DFT results

formula  symmetry  system  method  ⟨d$_{NN}$⟩ [Å]  film thickness measured between the outermost atomic centers [Å]  minimum atomic pair distance r$_{min}$ [Å]
ZrO$_2$  P4$_2$/nmc  (100) slab, 5.3 Å film  DFT-LDA  2.072  3.669  2.035